Computed values

We ran ωB97M-V/SMD//B3LYP-D4 with no outer waters on [Al(C3H2O4)3]3− in water (octahedral, singlet, ligand bound by 6 carboxyl O; ligand, in any protonation state: malonate) and found that its intrinsic atomic orbital charge on Al is 1.36 e and its mean intrinsic atomic orbital charge per malonate ligand is -1.45 e.